Calculations on Sn substituting for Al (next to 3 As and 1 Sb) in Al2AsSb [R3m] (1 in 14) with GGA-PBE (remark: doubtful) yield a substitutional energy of 0.93 eV.